Simulation summary

With r²SCAN ΔSCF on r²SCAN+rVV10 geometries, we obtain for a surface Ru atom (bonded to 6 Al and 4 Ru, and to 2 Cl of the adsorbate; 0.2 Å above the adsorbate-free surface's top heavy atom) beside reacted SnCl4 (split into Cl2Sn (on Ru) and 2 × Cl (on Al and Ru)) on RuAl(110) (clean surface) (coverage 1.00 per nm²) (remark: its lab check passed, but had no case like this; its calibration, in a metal, may not carry over; other products may be lower) a Ru 3d5/2 binding energy (referenced to the Fermi level, calibrated to one measured line) of 278.87 eV.